Relaxed structures from a DFT study of interstitial O near the interface of amorphous Al2O3 on β-Ga2O3(-201)

They can include metastable forms and reference structures, such as a clean host or a free molecule. Learned potentials proposed many of the starting structures, and made any amorphous part.

A periodic cell (Al48Ga60O163, charge +1, net moment 1 μB), relaxed in r2SCAN:
271
Lattice="10.5862 0 0 0.3246 10.5813 0 0 0 25.3893" pbc="T T T"
Al 0.45 9.912 0.037
Ga 5.962 8.657 0.142
Ga 3.67 6.644 0.241
Ga 9.865 2.234 0.349
Ga 7.809 0.128 0.428
Ga 1.687 4.208 0.478
O 3.376 4.84 0.822
O 5.439 6.924 0.796
O 7.607 9.051 1.027
O 0.975 2.636 1.08
O 0.395 5.488 1.076
O 4.76 9.942 1.105
O 9.579 0.448 1.167
O 3.876 1.897 1.247
O 6.192 4.008 1.168
O 8.387 6.114 1.161
O 6.646 1.426 1.26
O 2.597 7.688 1.284
O 10.483 8.476 1.303
O 1.839 10.415 1.312
O 8.789 3.375 1.386
Ga 6.451 5.867 2.034
Ga 4.338 3.75 2.097
Ga 2.072 1.585 2.24
Ga 8.688 8.008 2.192
Ga 3.205 9.264 2.178
Ga 1.034 7.179 2.257
Ga 5.058 0.783 2.437
Ga 7.263 2.888 2.493
Ga 9.373 4.937 2.486
Ga 10.837 10.102 2.633
O 4.932 5.297 3.138
O 2.75 3.205 3.154
O 7.118 7.348 3.157
O 3.309 0.373 3.303
O 5.499 2.514 3.339
O 9.892 6.708 3.259
O 7.662 4.628 3.359
O 2.071 6.02 3.424
O 4.287 8.175 3.414
O 1.485 8.824 3.409
O 0.622 1.065 3.486
O 9.254 9.437 3.45
O 6.457 10.241 3.502
O 8.328 1.751 3.589
O 10.519 3.913 3.557
Ga 3.78 6.487 3.966
Ga 5.985 8.523 4.021
Ga 1.653 4.351 4.075
Ga 7.792 0.091 4.159
Ga 10.006 2.254 4.155
Ga 9.751 6.888 5.136
Ga 3.19 0.524 5.164
Ga 5.374 2.652 5.202
Ga 7.556 4.775 5.213
Ga 1.378 8.959 5.253
O 4.895 0.959 5.713
O 7.075 3.084 5.743
O 9.265 5.209 5.719
O 0.85 7.28 5.738
O 3.066 9.432 5.75
O 4.219 3.85 5.935
O 1.489 4.492 5.934
O 6.405 5.973 5.94
O 3.663 6.61 5.868
O 8.605 8.065 5.944
O 5.86 8.714 5.899
O 7.685 0.265 5.995
O 2.058 1.725 5.958
O 9.87 2.396 5.996
O 10.789 10.176 5.973
Ga 4.85 5.391 6.943
Ga 4.098 8.358 6.944
Ga 0.503 1.142 6.984
Ga 8.105 2.035 7.011
Ga 2.677 3.26 6.974
Ga 10.289 4.15 6.985
Ga 1.9 6.24 6.957
Ga 7.051 7.498 6.959
Ga 9.233 9.597 6.984
Ga 6.254 10.49 6.974
O 9.318 0.787 7.999
O 6.546 1.454 8.002
O 0.919 2.908 7.991
O 8.731 3.581 8.008
O 3.106 5.031 7.984
O 0.35 5.667 8.002
O 5.277 7.136 7.976
O 2.529 7.785 7.96
O 7.461 9.24 7.986
O 4.714 9.899 7.98
O 1.542 0.074 8.213
O 3.722 2.2 8.203
O 5.893 4.332 8.202
O 8.085 6.436 8.21
O 10.275 8.537 8.214
Ga 3.239 0.516 8.759
Ga 5.403 2.658 8.78
Ga 7.577 4.772 8.794
Ga 9.781 6.861 8.781
Ga 1.386 8.97 8.773
Ga 0.79 3.059 9.848
Ga 5.166 7.281 9.841
Ga 7.348 9.389 9.845
Ga 9.2 0.929 9.851
Ga 2.984 5.173 9.851
O 0.305 1.377 10.415
O 2.488 3.492 10.404
O 4.674 5.612 10.432
O 6.858 7.713 10.421
O 9.041 9.829 10.413
O 5.85 0.014 10.585
O 3.109 0.663 10.62
O 8.042 2.135 10.617
O 5.293 2.8 10.643
O 10.216 4.256 10.615
O 9.677 7.014 10.646
O 3.999 8.466 10.624
O 1.263 9.114 10.633
O 7.475 4.914 10.66
O 1.832 6.36 10.659
Ga 1.359 0.305 11.626
Ga 6.477 1.552 11.613
Ga 8.67 3.675 11.642
Ga 10.094 8.754 11.649
Ga 4.635 10.014 11.616
Ga 3.523 2.44 11.652
Ga 5.704 4.552 11.696
Ga 0.269 5.776 11.661
Ga 7.897 6.654 11.679
Ga 2.452 7.9 11.669
O 10.721 10.297 12.64
O 4.72 1.193 12.679
O 1.987 1.831 12.662
O 6.932 3.32 12.723
O 4.133 3.98 12.665
O 9.135 5.455 12.735
O 6.337 6.089 12.696
O 8.54 8.189 12.66
O 2.875 9.664 12.697
O 7.506 0.461 12.792
O 9.709 2.606 12.839
O 0.702 7.566 12.774
O 5.667 8.947 12.838
O 1.292 4.694 12.86
O 3.457 6.87 12.945
Ga 9.204 0.913 13.3
Ga 0.817 3.016 13.42
Ga 2.964 5.172 13.446
Ga 5.16 7.29 13.434
Ga 7.367 9.369 13.38
Al 4.667 1.259 14.465
Al 6.883 3.401 14.521
Al 9.161 5.579 14.535
Al 2.786 9.85 14.467
Al 0.603 7.692 14.58
O 6.286 1.761 14.939
O 8.544 3.969 15.001
O 4.468 10.224 14.987
O 9.04 0.941 15.127
O 0.21 6.027 15.093
O 5.688 4.567 15.211
O 2.189 8.321 15.151
O 7.278 9.497 15.229
O 1.313 0.373 15.272
O 3.571 2.407 15.305
O 0.727 2.975 15.261
O 2.899 5.118 15.267
O 8.047 6.73 15.306
O 5.358 7.386 15.281
O 10.04 8.778 15.429
Al 6.471 6.11 15.915
Al 7.347 0.702 16.025
Al 2.002 1.859 16.07
Al 9.546 2.926 16.148
Al 4.104 3.973 16.077
Al 5.621 9.034 16.117
Al 10.495 10.397 16.183
Al 1.354 5.189 16.415
Al 8.5 8.29 16.409
O 7.842 2.365 16.898
Al 2.397 8.336 16.938
O 5.851 0.088 17.152
O 10.141 1.498 17.205
O 10.417 4.296 17.181
O 8.748 10.193 17.218
O 1.533 6.825 17.341
O 6.775 8.039 17.318
O 4.049 9.004 17.267
O 2.637 4.151 17.397
O 6.968 5.258 17.374
O 2.955 0.993 17.515
O 1.154 9.573 17.451
O 0.894 1.86 17.587
O 5.099 3.543 17.678
O 9.34 7.204 17.713
Al 4.313 0.051 17.959
Al 6.96 3.422 18.055
Al 1.499 0.37 18.339
Al 8.262 5.914 18.346
Al 7.65 0.403 18.717
Al 3.778 4.076 18.718
Al 0.347 7.402 18.694
Al 10.221 4.088 18.923
O 8.463 4.214 18.98
Al 6.62 8.177 19.098
O 6.655 1.878 19.165
O 10.698 5.75 19.572
O 2.079 7.911 19.649
O 4.437 0.382 19.714
O 4.119 5.522 19.674
O 7.505 6.749 19.717
O 4.922 8.286 19.72
O 7.534 9.55 19.708
O 9.079 0.68 19.871
O 10.276 8.625 19.907
O 1.136 0.178 19.98
O 0.414 2.925 19.986
O 3.46 2.892 20
Al 3.58 7.143 20.126
Al 5.225 2.045 20.298
Al 4.438 9.651 20.83
Al 1.94 3.085 20.871
Al 1.217 9.086 20.897
Al 9 9.521 20.93
Al 10.57 1.296 20.956
O 5.801 3.69 20.967
Al 5.007 5.267 21.341
Al 0.318 5.796 21.326
Al 7.972 6.443 21.401
O 1.677 4.673 21.707
O 9.235 5.205 21.845
O 4.072 6.839 21.809
O 2.916 9.414 21.78
O 8.63 7.985 21.949
O 10.574 10.231 21.904
O 5.401 1.453 21.992
O 1.568 1.815 21.988
O 0.867 7.335 21.996
O 6.389 6.206 22.07
O 5.566 9.273 22.106
O 9.456 2.167 22.213
O 8.129 10.538 22.281
Al 6.152 0.046 22.766
Al 5.602 3.111 22.785
O 4.284 4.379 22.772
Al 8.877 3.706 22.903
Al 5.476 7.601 22.852
Al 9.24 0.614 23.233
Al 2.656 4.748 23.213
O 7.186 3.684 23.5
Al 3.101 9.392 23.583
Al 1.741 1.702 23.72
Al 0.972 7.353 23.743
Al 8.616 8.222 23.72
O 6.907 7.909 24.012
O 3.058 0.511 24.118
O 2.062 3.391 24.175
O 2.194 6.134 24.219
O 9.866 6.988 24.245
O 4.263 8.139 24.198
O 0.222 1.002 24.349
O 1.512 8.94 24.256
O 5.271 2.391 24.423
O 9.758 4.1 24.402
O 9.399 9.688 24.384
O 6.209 10.469 24.514
O 8.248 1.634 24.66
Al 4.494 0.945 25.172
Al 6.816 2.861 25.172
Al 9.581 5.605 25.309

A periodic cell (Al48Ga60O163, charge +1, net moment 1 μB), relaxed in r2SCAN:
271
Lattice="10.5862 0 0 0.3246 10.5813 0 0 0 25.3893" pbc="T T T"
Al 0.454 9.954 0.048
Ga 5.961 8.703 0.134
Ga 3.677 6.675 0.234
Ga 7.82 0.167 0.442
Ga 9.873 2.271 0.371
Ga 1.685 4.246 0.471
O 3.377 4.872 0.81
O 5.449 6.957 0.778
O 7.606 9.086 1.025
O 0.983 2.677 1.09
O 0.401 5.533 1.069
O 4.756 9.971 1.11
O 9.585 0.485 1.185
O 3.878 1.933 1.25
O 6.2 4.037 1.163
O 8.388 6.151 1.164
O 6.642 1.453 1.264
O 2.601 7.714 1.279
O 10.485 8.507 1.308
O 1.842 10.444 1.32
O 8.801 3.407 1.405
Ga 6.452 5.897 2.025
Ga 4.337 3.776 2.095
Ga 2.073 1.612 2.248
Ga 8.687 8.035 2.191
Ga 3.209 9.287 2.179
Ga 1.037 7.2 2.254
Ga 5.062 0.804 2.435
Ga 7.263 2.911 2.491
Ga 9.373 4.961 2.489
Ga 10.84 10.122 2.645
O 4.934 5.323 3.123
O 7.116 7.371 3.15
O 2.756 3.229 3.158
O 3.312 0.394 3.305
O 5.502 2.534 3.342
O 9.894 6.725 3.262
O 7.662 4.646 3.365
O 2.074 6.038 3.423
O 4.287 8.192 3.415
O 1.488 8.839 3.411
O 0.624 1.089 3.493
O 9.253 9.456 3.452
O 6.457 10.258 3.506
O 8.326 1.77 3.593
O 10.521 3.935 3.564
Ga 3.783 6.503 3.968
Ga 5.985 8.539 4.021
Ga 1.655 4.37 4.079
Ga 7.791 0.109 4.162
Ga 10.005 2.275 4.158
Ga 9.759 6.876 5.14
Ga 3.198 0.516 5.168
Ga 5.383 2.643 5.206
Ga 7.565 4.762 5.219
Ga 1.386 8.947 5.257
O 4.902 0.951 5.717
O 9.273 5.198 5.729
O 0.858 7.268 5.74
O 3.075 9.423 5.75
O 7.083 3.073 5.754
O 4.226 3.838 5.941
O 1.497 4.483 5.94
O 6.41 5.956 5.944
O 3.671 6.599 5.869
O 8.608 8.048 5.945
O 5.866 8.702 5.901
O 7.689 0.253 6
O 2.065 1.712 5.967
O 9.873 2.387 6.003
O 10.792 10.161 5.976
Ga 4.859 5.373 6.948
Ga 4.105 8.34 6.945
Ga 0.504 1.128 6.984
Ga 8.11 2.019 7.024
Ga 2.686 3.247 6.978
Ga 10.293 4.136 6.995
Ga 1.905 6.224 6.964
Ga 7.058 7.477 6.96
Ga 9.236 9.579 6.985
Ga 6.26 10.473 6.977
O 9.321 0.764 8.006
O 6.553 1.432 8.011
O 0.924 2.891 7.996
O 8.738 3.561 8.024
O 3.115 5.013 7.991
O 0.356 5.648 8.01
O 5.285 7.109 7.978
O 2.532 7.77 7.956
O 7.464 9.213 7.988
O 4.721 9.88 7.976
O 1.54 0.053 8.207
O 3.732 2.185 8.208
O 5.9 4.31 8.217
O 8.086 6.408 8.219
O 10.271 8.508 8.213
Ga 3.239 0.497 8.742
Ga 5.414 2.634 8.795
Ga 7.583 4.747 8.818
Ga 9.781 6.834 8.792
Ga 1.383 8.949 8.762
Ga 5.189 7.216 9.845
Ga 7.36 9.332 9.848
Ga 9.201 0.887 9.863
Ga 0.794 3.024 9.852
Ga 3 5.127 9.86
O 0.312 1.337 10.411
O 2.497 3.447 10.409
O 6.874 7.657 10.434
O 9.05 9.78 10.413
O 4.688 5.556 10.455
O 3.118 0.613 10.6
O 8.051 2.091 10.638
O 10.225 4.21 10.644
O 4.015 8.409 10.597
O 1.256 9.066 10.621
O 6.204 10.547 10.599
O 5.316 2.752 10.662
O 7.481 4.864 10.69
O 1.835 6.311 10.654
O 9.672 6.959 10.659
Ga 1.358 0.251 11.61
Ga 6.5 1.498 11.644
Ga 3.542 2.382 11.638
Ga 2.465 7.845 11.635
Ga 4.647 9.959 11.584
Ga 8.679 3.624 11.677
Ga 5.721 4.49 11.738
Ga 0.272 5.737 11.679
Ga 7.905 6.593 11.712
Ga 10.092 8.71 11.653
O 2.01 1.767 12.645
O 2.875 9.576 12.634
O 10.72 10.254 12.64
O 4.713 1.12 12.662
O 4.141 3.915 12.677
O 6.341 6.034 12.73
O 8.547 8.13 12.675
O 7.553 0.405 12.815
O 6.968 3.256 12.776
O 9.133 5.378 12.787
O 0.685 7.507 12.767
O 5.678 8.89 12.818
O 9.738 2.554 12.853
O 1.313 4.663 12.864
O 3.463 6.826 12.941
Ga 9.238 0.875 13.366
Ga 0.854 2.975 13.372
Ga 5.162 7.249 13.44
Ga 7.37 9.318 13.366
Ga 2.989 5.125 13.453
Al 4.612 1.153 14.45
Al 2.775 9.69 14.391
Al 6.947 3.251 14.603
Al 9.165 5.446 14.604
Al 0.542 7.625 14.567
O 6.254 1.61 14.861
O 4.424 10.093 14.918
O 1.299 0.197 15.145
O 8.62 3.82 15.131
O 0.207 5.963 15.124
O 2.148 8.202 15.128
O 9.077 1 15.212
O 0.824 2.904 15.217
O 5.709 4.419 15.241
O 7.259 9.409 15.225
O 2.93 5.035 15.269
O 8.029 6.619 15.339
O 5.34 7.309 15.301
O 3.546 2.262 15.369
O 9.982 8.748 15.397
Al 6.43 5.99 15.877
Al 7.183 0.536 16.034
Al 1.901 1.655 16.015
Al 4.074 3.855 16.116
Al 5.535 8.977 16.144
Al 9.837 2.768 16.21
Al 10.484 10.359 16.164
Al 1.405 5.145 16.432
Al 8.45 8.254 16.388
O 7.316 2.318 16.804
Al 2.352 8.282 16.905
O 5.624 0.047 17.032
O 0.239 1.334 17.102
O 10.545 4.207 17.208
O 3.948 8.984 17.249
O 8.691 10.244 17.218
O 6.767 8.084 17.349
O 2.637 4.134 17.419
O 6.873 5.294 17.43
O 1.567 6.758 17.352
O 2.656 0.961 17.55
O 8.606 2.265 17.537
O 1.016 9.377 17.501
O 5.052 3.548 17.746
O 9.335 7.231 17.71
Al 4.119 0.073 17.926
Al 6.877 3.523 18.183
Al 1.14 0.368 18.284
Al 8.157 6.043 18.362
Al 0.391 7.428 18.627
Al 7.833 0.604 18.779
Al 3.745 4.146 18.75
Al 10.172 4.166 18.924
O 8.426 4.395 19.039
Al 6.608 8.349 19.109
O 6.66 1.958 19.209
O 10.704 5.821 19.57
O 4.379 0.469 19.663
O 4.111 5.603 19.669
O 7.468 6.905 19.736
O 2.034 7.938 19.675
O 4.89 8.4 19.705
O 7.525 9.714 19.708
O 9.159 0.656 19.923
O 0.412 2.927 19.891
O 10.236 8.678 19.932
O 1.142 0.172 19.968
O 3.441 2.965 20.028
Al 3.577 7.226 20.115
Al 5.195 2.097 20.272
Al 1.9 3.119 20.843
Al 4.419 9.761 20.82
Al 10.544 1.312 20.945
O 5.784 3.762 20.946
Al 1.25 9.155 20.947
Al 8.946 9.702 20.955
Al 4.999 5.34 21.337
Al 0.312 5.859 21.319
Al 7.965 6.533 21.396
O 1.643 4.708 21.697
O 9.228 5.289 21.846
O 4.074 6.916 21.796
O 2.918 9.475 21.799
O 8.639 8.087 21.923
O 10.583 10.269 21.949
O 5.366 1.513 21.974
O 1.547 1.853 21.967
O 0.846 7.412 21.985
O 6.389 6.27 22.071
O 5.558 9.349 22.087
O 9.474 2.237 22.233
O 7.791 0.046 22.341
Al 6.127 0.122 22.773
Al 5.591 3.171 22.765
O 4.277 4.446 22.767
Al 5.474 7.675 22.834
Al 8.878 3.772 22.9
Al 2.639 4.787 23.196
Al 9.247 0.694 23.261
O 7.181 3.727 23.484
Al 3.107 9.444 23.599
Al 1.729 1.748 23.7
Al 0.967 7.409 23.741
Al 8.623 8.303 23.707
O 6.915 7.981 23.989
O 3.05 0.567 24.118
O 2.051 3.433 24.164
O 2.187 6.182 24.195
O 9.86 7.055 24.237
O 4.271 8.191 24.196
O 1.516 8.987 24.263
O 0.225 1.056 24.368
O 5.268 2.44 24.409
O 9.746 4.17 24.403
O 9.404 9.749 24.404
O 6.183 10.519 24.516
O 8.253 1.69 24.683
Al 4.486 1 25.169
Al 6.815 2.907 25.155
Al 9.583 5.67 25.306

A periodic cell (Al48Ga60O163, charge +2), relaxed in r2SCAN:
271
Lattice="10.5862 0 0 0.3246 10.5813 0 0 0 25.3893" pbc="T T T"
Al 0.458 9.95 0.045
Ga 5.953 8.701 0.133
Ga 3.672 6.67 0.226
Ga 7.822 0.163 0.44
Ga 9.874 2.266 0.365
Ga 1.689 4.241 0.47
O 3.381 4.866 0.817
O 5.447 6.952 0.778
O 7.606 9.078 1.024
O 0.984 2.672 1.088
O 0.402 5.526 1.076
O 4.758 9.969 1.104
O 9.586 0.48 1.185
O 3.88 1.927 1.246
O 6.204 4.032 1.158
O 8.386 6.146 1.167
O 6.645 1.449 1.263
O 2.603 7.709 1.283
O 10.486 8.502 1.309
O 1.843 10.44 1.319
O 8.807 3.402 1.409
Ga 6.462 5.889 2.018
Ga 4.34 3.768 2.092
Ga 2.075 1.609 2.245
Ga 8.693 8.03 2.191
Ga 3.208 9.287 2.179
Ga 1.038 7.195 2.256
Ga 5.065 0.804 2.432
Ga 7.267 2.908 2.491
Ga 9.379 4.957 2.492
Ga 10.842 10.12 2.644
O 4.936 5.324 3.119
O 7.114 7.372 3.146
O 2.759 3.224 3.16
O 3.315 0.391 3.302
O 5.503 2.536 3.339
O 9.894 6.723 3.264
O 7.662 4.647 3.362
O 2.076 6.035 3.425
O 4.287 8.192 3.415
O 1.489 8.837 3.411
O 0.627 1.085 3.494
O 9.253 9.454 3.452
O 6.458 10.258 3.502
O 8.328 1.77 3.594
O 10.523 3.932 3.569
Ga 3.783 6.504 3.969
Ga 5.984 8.542 4.022
Ga 1.659 4.366 4.08
Ga 7.791 0.109 4.162
Ga 10.007 2.272 4.16
Ga 9.762 6.876 5.141
Ga 3.198 0.517 5.165
Ga 5.383 2.644 5.204
Ga 7.565 4.762 5.218
Ga 1.387 8.948 5.257
O 4.903 0.952 5.715
O 9.273 5.198 5.728
O 0.86 7.269 5.739
O 3.077 9.424 5.748
O 7.083 3.073 5.753
O 4.227 3.841 5.938
O 1.498 4.485 5.941
O 6.41 5.959 5.941
O 3.672 6.602 5.869
O 8.61 8.05 5.944
O 5.867 8.704 5.9
O 7.69 0.255 6
O 2.065 1.713 5.965
O 9.873 2.387 6.004
O 10.793 10.162 5.976
Ga 4.858 5.376 6.948
Ga 4.105 8.343 6.944
Ga 0.504 1.131 6.986
Ga 8.111 2.021 7.022
Ga 2.684 3.25 6.977
Ga 10.293 4.136 6.994
Ga 1.905 6.225 6.963
Ga 7.057 7.481 6.96
Ga 9.235 9.584 6.987
Ga 6.26 10.476 6.976
O 9.32 0.766 8.007
O 6.551 1.436 8.01
O 0.924 2.893 7.996
O 8.737 3.565 8.023
O 3.115 5.016 7.99
O 0.354 5.652 8.009
O 5.285 7.113 7.976
O 2.531 7.774 7.955
O 7.464 9.216 7.987
O 4.72 9.884 7.976
O 1.54 0.057 8.209
O 3.73 2.188 8.207
O 5.898 4.315 8.215
O 8.085 6.414 8.218
O 10.27 8.513 8.216
Ga 3.239 0.5 8.746
Ga 5.412 2.639 8.794
Ga 7.581 4.751 8.817
Ga 9.78 6.837 8.795
Ga 1.382 8.953 8.766
Ga 5.187 7.222 9.843
Ga 7.36 9.335 9.848
Ga 9.203 0.89 9.863
Ga 0.795 3.027 9.852
Ga 2.997 5.133 9.859
O 0.314 1.34 10.411
O 2.499 3.45 10.405
O 4.687 5.561 10.449
O 6.874 7.659 10.432
O 9.051 9.782 10.414
O 3.121 0.618 10.603
O 8.051 2.095 10.636
O 10.225 4.215 10.642
O 1.832 6.319 10.65
O 4.014 8.415 10.596
O 1.256 9.072 10.625
O 6.203 10.55 10.599
O 5.314 2.756 10.66
O 7.48 4.87 10.687
O 9.671 6.963 10.662
Ga 1.359 0.255 11.614
Ga 6.498 1.503 11.642
Ga 3.544 2.388 11.64
Ga 2.462 7.85 11.638
Ga 4.645 9.964 11.588
Ga 8.678 3.631 11.673
Ga 5.717 4.497 11.732
Ga 0.27 5.745 11.68
Ga 7.903 6.596 11.713
Ga 10.093 8.714 11.659
O 2.009 1.775 12.64
O 2.878 9.581 12.638
O 10.717 10.263 12.641
O 4.72 1.129 12.669
O 4.14 3.923 12.678
O 6.337 6.039 12.729
O 8.544 8.135 12.674
O 7.546 0.414 12.822
O 6.961 3.265 12.767
O 9.128 5.38 12.789
O 0.685 7.513 12.769
O 5.676 8.897 12.82
O 9.731 2.562 12.854
O 1.313 4.67 12.857
O 3.461 6.831 12.938
Ga 9.233 0.882 13.369
Ga 0.851 2.983 13.362
Ga 5.16 7.254 13.44
Ga 7.369 9.323 13.369
Ga 2.985 5.133 13.455
Al 2.781 9.69 14.398
Al 4.625 1.164 14.457
Al 6.935 3.276 14.581
Al 9.159 5.45 14.607
Al 0.545 7.629 14.572
O 6.268 1.635 14.883
O 4.433 10.104 14.923
O 1.304 0.211 15.131
O 8.603 3.82 15.141
O 0.201 5.966 15.122
O 2.15 8.207 15.138
O 9.074 1.004 15.217
O 0.824 2.911 15.204
O 7.258 9.417 15.227
O 5.702 4.431 15.25
O 2.921 5.048 15.27
O 8.02 6.619 15.342
O 5.333 7.32 15.299
O 3.55 2.274 15.365
O 9.98 8.752 15.392
Al 6.419 6.007 15.884
Al 7.194 0.534 16.035
Al 1.904 1.666 16.003
Al 4.063 3.867 16.111
Al 5.534 8.982 16.148
Al 9.845 2.773 16.2
Al 10.498 10.358 16.157
Al 1.393 5.171 16.441
Al 8.453 8.257 16.392
O 7.338 2.313 16.871
Al 2.338 8.288 16.925
O 5.627 0.06 17.036
O 0.243 1.354 17.089
O 10.543 4.206 17.201
O 8.696 10.238 17.219
O 6.762 8.09 17.347
O 3.945 8.994 17.25
O 2.64 4.153 17.419
O 6.842 5.312 17.446
O 1.532 6.774 17.364
O 2.66 0.983 17.547
O 1.027 9.42 17.473
O 8.633 2.226 17.551
O 9.32 7.226 17.705
O 5.048 3.532 17.758
Al 4.114 0.077 17.92
Al 6.853 3.56 18.198
Al 1.14 0.39 18.273
Al 8.155 6.045 18.362
Al 0.348 7.444 18.676
Al 7.849 0.583 18.778
Al 3.738 4.148 18.755
Al 10.174 4.157 18.92
O 8.416 4.376 19.008
Al 6.616 8.342 19.111
O 6.659 1.956 19.207
O 10.696 5.795 19.57
O 4.374 0.466 19.661
O 4.124 5.597 19.671
O 7.465 6.891 19.743
O 2.059 7.939 19.657
O 4.901 8.394 19.703
O 7.547 9.702 19.702
O 9.146 0.707 19.945
O 0.411 2.925 19.891
O 10.259 8.632 19.936
O 1.114 0.192 19.962
O 3.438 2.962 20.031
Al 3.586 7.222 20.111
Al 5.168 2.085 20.275
Al 1.894 3.122 20.845
Al 4.413 9.748 20.816
O 5.786 3.749 20.931
Al 1.216 9.114 20.914
Al 9.004 9.641 20.922
Al 10.543 1.319 20.952
Al 5.004 5.338 21.335
Al 0.311 5.856 21.317
Al 7.968 6.528 21.403
O 1.643 4.702 21.699
O 9.225 5.277 21.848
O 4.08 6.909 21.795
O 2.907 9.472 21.78
O 8.628 8.073 21.948
O 10.589 10.261 21.945
O 5.375 1.504 21.971
O 1.541 1.851 21.967
O 0.874 7.384 22.003
O 6.391 6.257 22.08
O 5.554 9.341 22.086
O 9.478 2.234 22.242
O 7.805 0.029 22.318
Al 6.143 0.106 22.759
Al 5.593 3.159 22.766
O 4.279 4.429 22.751
Al 5.472 7.668 22.834
Al 8.877 3.772 22.905
Al 2.642 4.779 23.193
Al 9.248 0.672 23.251
O 7.178 3.715 23.482
Al 3.099 9.436 23.579
Al 1.73 1.739 23.702
Al 0.975 7.395 23.75
Al 8.626 8.287 23.719
O 6.912 7.972 23.998
O 3.05 0.557 24.11
O 2.056 3.426 24.164
O 2.2 6.167 24.21
O 9.866 7.045 24.248
O 4.268 8.187 24.193
O 1.518 8.977 24.267
O 0.225 1.046 24.365
O 5.266 2.429 24.408
O 9.743 4.158 24.411
O 9.4 9.742 24.407
O 6.192 10.516 24.507
O 8.253 1.683 24.681
Al 4.482 0.984 25.164
Al 6.816 2.893 25.156
Al 9.585 5.661 25.312
